Calculated properties

Within PBEsol on HSE06 geometries, hafnium-site lutetium paired with hafnium-site lutetium in monoclinic HfO$_2$ [P2$_1$/c, No. 14] (charge -1, spin 1/2, about C1 symmetry, nucleus: Lu with 7 O at 2.16 to 2.29 Å, part of the defect, 2.23 Å from the atom with the most spin) (remark: this charge is never the stable one) is found to have an atomic spin population (Voronoi partitioning) of 0.011 electrons. Within LAK on r2SCAN geometries, an O atom (bonded to 1 In and 2 Ga; 2.22 Å from the defect) at an O vacancy holding one H (charge -1; as H on metal; the missing O was bonded to 1 In and 2 Ga; nearest metals Ga at 1.3 Å, Ga at 1.8 Å, In at 2.4 Å, Ga at 3.1 Å and Ga at 3.6 Å) in amorphous In-Ga oxide (In:Ga = 1:5) (remark: such values missed their lab check; a learned potential made the glass; the structure isn't a minimum in HSE06; it may ionize in a larger cell; metals trap two of the electrons, and in HSE06 such forms are almost never as stable as charge +1) is found to have a ¹⁷O quadrupolar coupling constant C_Q of 4.42 MHz. polar orthorhombic (Pca21) Hf0.5Zr0.5O2 with La on 12.5% of the cation sites and compensating vacancies on 3.12% of the O sites (clamped to the polar phase's (001) plane at -2% biaxial strain, in its own lowest orientation, one quasi-random Hf14Zr14La4O62 cell) was studied in DFT-PBEsol (remark: not checked against measurements), where its smallest of the three pseudocubic lattice parameters equals 5.004 Å, its intermediate pseudocubic lattice parameter equals 5.173 Å and its longest pseudocubic lattice constant equals 5.311 Å. An ordered alloy formed by replacing 1 out of every 16 Mo atoms with Cr in Mo [Im$\bar{3}$m, No. 229] (uncharged Mo$_{15}$Cr ordered cell, symmetry Pm-3m, pulled along [100] under uniaxial stress) was studied in DFT-r2SCAN (remark: run without spin, though a magnetic state lies lower at the highest stress), where its lateral strain normal to both the tensile axis and [010] at 1% elongation equals -0.2 %, its lateral strain normal to both the tensile axis and [010] at 2.5% elongation equals -0.6 %, its lateral strain normal to both the tensile axis and [010] at 5% elongation equals -1.2 %, its lateral strain normal to both the tensile axis and [010] at 7.5% elongation equals -1.8 %, its lateral strain normal to both the tensile axis and [010] at 10% elongation equals -2.4 % and its lateral strain normal to both the tensile axis and [010] at 11.2% elongation equals -2.9 %. CH$_3$CH$_2$I(ads) → C$_2$H$_5$(ads) + I(ads) on Ir(111) at a CH$_2$CHCH$_2$ precoverage of 2.9 nm⁻² (surface cell area 1.03 nm²) was studied in rev-vdW-DF2 (remark: not checked against measurements), where its Δ$_r$E for separately adsorbed species equals -1.24 eV. Within DFT-r2SCAN, C on O's site next to C on O's site in monoclinic ZrO2 [P21/c] (charge +1, at a 3-fold site of O, C1 symmetry, atom: one of the defect's two C, with 1 C and 3 Zr as neighbours) is found to have an on-site force constant along the stiffest axis (all other atoms fixed) of 61.8 eV/Å², an on-site force constant along the intermediate principal axis (all other atoms fixed) of 12.6 eV/Å² and an on-site force constant along the softest direction (all other atoms fixed) of 6.17 eV/Å². Within DFT-PBEsol, the band of the O-H stretch of OH bonded to Si (one mode per cell) at the reacting site after the step In-O-H* + HfCl4 → In-O-HfCl3* + HCl (earlier: InMe3 binds at O-H and loses Me as CH4, then H2O replaces the grafted group's Me with OH, releasing CH4 (twice)) on (101) surface of α-cristobalite SiO$_2$ with 4.9 Q³ silanols/nm² (cell area 1.6 nm²) (remark: not checked against measurements; another conformer than in r2SCAN+rVV10; the product may have lower forms) is found to have an infrared intensity I$_⊥$ (per cell, field perpendicular to the surface plane) of 4.9 km/mol. An O atom (neighbours Ga at 1.87 Å (which has 4 O), Zn at 1.88 Å (3 O), In at 2.07 Å (5 O); 3.83 Å from the defect) at an O vacancy (charge 0; the missing O was bonded to 2 In, 1 Ga and 1 Zn; nearest metals In at 1.8 Å, Zn at 1.9 Å, In at 2.3 Å, Zn at 3.2 Å and Ga at 3.2 Å) in amorphous In-Ga-Zn oxide (In:Ga:Zn = 1:3:2) was studied in LAK with a full core hole on r2SCAN geometries (remark: such values missed their lab check; a learned potential made the glass; includes a lasting rearrangement of the glass), where its O K-edge XAS onset shift vs. the same atom in the defect-free structure equals -0.45 eV and its defect-induced shift of the same atom's O K-edge absorption centroid equals 0.35 eV. the gas-phase reaction SeH(hmds) + e⁻ → SeH + hmds⁻ (hmds: bis(trimethylsilyl)amido) was studied in PBE0-D3(BJ)//ωB97X-D3(BJ) (remark: not checked against measurements), where its 0 K thermochemical limit for the reaction equals 0.07 eV. An O atom (bonded to 2 In and 1 Ga; 3.37 Å from the defect) at an O vacancy holding one H (charge -1; as H on metal; the missing O was bonded to 2 In and 2 Ga; nearest metals In at 1.8 Å, Ga at 2.0 Å, In at 2.1 Å, Ga at 2.5 Å and Ga at 3.7 Å) in indium gallium oxide (amorphous, 1 In per 2 Ga) was studied in LAK on r2SCAN geometries (remark: such values missed their lab check; a learned potential made the glass; metals trap two of the electrons, and in HSE06 such forms are almost never as stable as charge +1), where its ¹⁷O quadrupolar coupling constant C_Q equals 4.07 MHz. Within DFT-r2SCAN, a Ga atom (bonded to 4 O; 3.91 Å from the defect) at an O vacancy holding one H (charge +1; as H on metal; the missing O was bonded to 2 Ga and 1 Zn; nearest metals Ga at 1.9 Å, Zn at 2.0 Å, Ga at 2.5 Å, Ga at 2.5 Å and Zn at 3.5 Å) in gallium zinc oxide (amorphous, 2 Ga per 1 Zn) (remark: such values missed their lab check; a learned potential made the glass; includes a lasting rearrangement of the glass) is found to have a ⁷¹Ga quadrupole coupling constant (C_Q) of -9.5 MHz and an asymmetry η$_Q$ of the quadrupole coupling tensor of 0.44. γ-InSe (R3m) doped with Zn on 2% of the In sites (3.4×10²⁰ cm⁻³) (3D bulk layered phase, charge-neutral ordered dopants, site bonded to 3 Se and 1 In, lower half of its layer along z, undoped r2SCAN+rVV10 cell, 3m dopant site, no spin-orbit) was studied in TASK on r2SCAN+rVV10 geometries (remark: the same calculation in HSE06 missed its lab check; another form is close in energy, and other methods may prefer it), where its increase in the optical gap ΔE$_g$,opt equals 0.405 eV, its optical (conductivity) effective mass of holes equals 0.548 m_0 and its plasma energy E$_p$ without background dielectric screening equals 0.924 eV. The reaction Si-H + HCl → Si-Cl + H2 of one molecule with one Si-H bond in a-Si:H with 10 at.% H (H$_{12}$Si$_{108}$ model) (reacting bond 1.49 Å long, chosen for a low transition-state energy, attacked atom Si bonded to H (1.49 Å) and three Si (2.34, 2.36, 2.37 Å), leaving atom H bonded to 1 Si) was studied in rev-vdW-DF2 on r2SCAN+rVV10 geometries (remark: the same calculation in r2SCAN+rVV10 missed its lab check on reaction energies; a learned potential made the glass; some cells of the glass have a lower form), where its E(reacted glass) + E(gas-phase by-product) − E(pristine glass) − E(gas-phase reactant) equals -0.08 eV. Within BEEF-vdW on rescaled rev-vdW-DF2 geometries, Ni_Ti in TiSi(210) (Si/Ti-terminated, site depth 5.1 Å) (lattice constants b < c < a) (remark: the same calculation in rev-vdW-DF2 missed its lab check on pure metals) is found to have a substitution energy E$_{sub}$ (Ni from FM bulk Ni, Ti to bulk Ti) of 2.09 eV. the Sn(CH$_2$)(CH$_3$)$_3$ + NH$_3$ abstraction channel of the gas-phase Sn(CH$_3$)$_4$ + NH$_2$ reaction was studied in ωB97X-D3(BJ), where its q_Sn (Hirshfeld, product 1) equals 0.51 e, its N-H bond length in the second product (bond formed by the reaction) equals 1.01 Å, its Mayer bond order (MBO) of the newly formed N–H bond in the second product equals 1.00 and its Hirshfeld charge on N in the second product equals -0.33 e. The reaction Si-H* + BMe3 → Si-BMe2* + CH4 (ligand exchange on a hydrogen-ended surface) on dimerized silicon (100)-(2×1) with one Si–H bond per dimer atom (1.18 nm² supercell) was studied in r2SCAN+rVV10 (remark: not checked against measurements), where its pre-reaction adsorption energy (negative = energetically favorable) equals -0.29 eV, its E(separated products) − E(separated reactants) equals -0.20 eV, its net energy change for adsorption plus surface reaction, starting from separated reactants and excluding product desorption equals -0.35 eV and its desorption energy of the gas-phase product equals 0.14 eV. gaseous SO2Br2 (name: dibromodioxosulfur) was studied in G0W0@ωB97X-D3(BJ)//ωB97X-D3(BJ), where its BE of occupied level 1 (levels counted from the highest, degeneracies grouped) equals 11.5 eV, its BE of occupied level 2 (levels counted from the highest, degeneracies grouped) equals 11.6 eV, its BE of occupied level 3 (levels counted from the highest, degeneracies grouped) equals 11.8 eV, its BE of occupied level 4 (levels counted from the highest, degeneracies grouped) equals 12.3 eV, its BE of occupied level 5 (levels counted from the highest, degeneracies grouped) equals 12.7 eV and its BE of occupied level 6 (levels counted from the highest, degeneracies grouped) equals 13.7 eV. Within HSE06 at r2SCAN's lattice, hydrogen in an interstitial position in cubic AsB (charge 0, C3v symmetry, local vibrational mode: the highest of 4, mainly a stretch of B-H) (remark: rough, as the stretch pulls hard on its neighbours) is found to have a harmonic frequency calculated in the 64-atom host supercell with one k-point of 2397 cm⁻¹. An O atom (bonded to 3 In and 1 Zn; 3.16 Å from the defect) at an O vacancy holding one H (charge +1; as H on metal; the missing O was bonded to 3 In; nearest metals In at 1.9 Å, In at 2.3 Å, In at 2.6 Å, Zn at 3.3 Å and Zn at 3.3 Å) in indium zinc oxide (amorphous, 1 In per 1 Zn) was studied in DFT-r2SCAN (remark: such values missed their lab check; a learned potential made the glass; includes a lasting rearrangement of the glass), where its ¹⁷O quadrupolar coupling constant C_Q equals 2.74 MHz and its asymmetry η$_Q$ of the quadrupole coupling tensor equals 0.61. Zinc-site lithium paired with zinc-site lithium in wurtzite OZn [P6$_3$mc, No. 186] (most stable configuration of each charge state) was studied in DFT-r2SCAN (remark: not checked against measurements), where its Ω$_{rel}$ at q = 0 equals 1.9 Å³, its formation energy sensitivity to equibiaxial tensile strain in the (001) plane for the defect with charge 0, ∂E$_{form}$/∂ε equals -9 meV/%, its lowest slope of formation energy vs. tensile strain among defect orientations, uniaxial stress along [100], charge 0 equals -30 meV/% and its rate of change of the formation energy with uniaxial-stress tensile strain along [100], q = 0, highest value over orientations equals 41 meV/%. Argon in an interstitial position in Al$_2$AsSb [P$\bar{4}$m2, No. 115] (alloy with ordered site occupancies) was studied in DD-RSH-CAM (remark: the carriers may be the host's own; a charge may not be stable; a lower state may be missing; spin-orbit coupling matters here, and is left out; this method missed its lab check), where its (2+/0) transition level above the valence band equals 0.07 eV and its (2+/0) transition level below the conduction band equals 1.35 eV. Within r2SCAN+rVV10//rev-vdW-DF2, the dissociation of SiH$_3$N(CH$_3$)$_2$* into SiH$_2$N(CH$_3$)$_2$* and H* on the Si-terminated C54 TiSi$_2$(111) surface precovered with 8.8 Br atoms/nm² (surface cell area 1.36 nm²) (remark: the same calculation in rev-vdW-DF2 missed its lab check on clean surfaces' barriers; the surface itself rearranges; an adsorbed state may be short-lived; it may split as it lands; the layer has a lower arrangement that the search missed; the search may have missed a lower arrangement of the layer; may include a further rebuilding of the surface; the layer is metastable) is found to have an E$_{TS}$ − E$_{IS}$, with the adsorbed reactant as initial state of 1.54 eV. An ordered monolayer of the carboxylic acid C12H24O3 (R-COOH → RCOO* + ½ H2, R = 11-hydroxyundecyl) on clean Au(111) (4.58 molecules per square nanometre, with 1 in the computational cell) was studied in rev-vdW-DF2 (remark: not checked against measurements; without the herringbone reconstruction), where its per-molecule reaction energy ΔE$_r$ (from the uncoated surface and gaseous reactant, ΔE$_r$ < 0 favorable) equals -0.67 eV, its grafting energy per unit area from the vapour onto the ungrafted surface (negative = favourable) equals -3.1 eV/nm² and its work function of the bare surface equals 5.44 eV. Within DFT-HSE06, C on N's site next to C on N's site in Si2N2O [Cmc21] (charge 0, spin 1, about C1 symmetry, nucleus: Si with 1 O at 1.62 Å, 2 N at 1.72 to 1.73 Å and 1 C at 1.80 Å, 4.15 Å from the atom with the most spin) (remark: the isotropic part lacks core polarization) is found to have an A$_{iso}$(²⁹Si) of 17.6 MHz and an axial component b of the ²⁹Si hyperfine tensor (A∥ = a + 2b) of -0.64 MHz.